TiN, at 3 GPa / RPBE / D(E) averaged from about 0.2 eV below to about 0.2 eV above E$_{F}$: 0.437 states/eV per atom / average Fermi velocity: 6.837 10⁵ m/s / directionally averaged bare plasma frequency: 7.562 eV / (ρλ)_avg over directions: 6.098 10⁻¹⁶ Ω m²; vs lab value: TiN (Fm-3m) at ambient pressure: plasma energy 7 eV
hcp Sc / r2SCAN meta-GGA / D(E) averaged from about 0.2 eV below to about 0.2 eV above E$_{F}$: 1.930 states/eV per atom / average Fermi velocity: 2.374 10⁵ m/s / directionally averaged bare plasma frequency: 3.790 eV / Drude plasma frequency for light polarized in the basal plane: 3.076 eV / Drude plasma energy ħω_p along the c axis: 4.916 eV / (ρλ)_avg over directions: 9.090 10⁻¹⁶ Ω m²
HfNbC$_{2}$ (space group R$\bar{3}$m) / DFT (PBE) / D(E) averaged from about 0.2 eV below to about 0.2 eV above E$_{F}$: 0.316 states/eV per atom / average Fermi velocity: 6.414 10⁵ m/s
NbWCN (space group P3m1) / AM05 / D(E) averaged from about 0.2 eV below to about 0.2 eV above E$_{F}$: 0.247 states/eV per atom / average Fermi velocity: 3.934 10⁵ m/s
ScLiGe (space group P6$_{3}$mc) / SCAN / D(E) averaged from about 0.2 eV below to about 0.2 eV above E$_{F}$: 0.202 states/eV per atom
B2 CoAl (space group Pm-3m), +2.25% biaxial strain in the (111) plane / DFT-LDA / D(E) averaged from about 0.2 eV below to about 0.2 eV above E$_{F}$: 0.466 states/eV per atom / average Fermi velocity: 3.092 10⁵ m/s / elastic strain energy: 15.54 meV/atom / average in-plane normal stress (+ tensile, − compressive): 9.812 GPa
Hf$_{2}$TaC$_{2}$N (space group P$\bar{3}$m1) / DFT (PBE) / D(E) averaged from about 0.2 eV below to about 0.2 eV above E$_{F}$: 0.251 states/eV per atom
ZrAg2Zn (space group Fm-3m), on the lattice of ZrCu2Zn / DFT-LDA / D(E) averaged from about 0.2 eV below to about 0.2 eV above E$_{F}$: 0.285 states/eV per atom / average Fermi velocity: 6.487 10⁵ m/s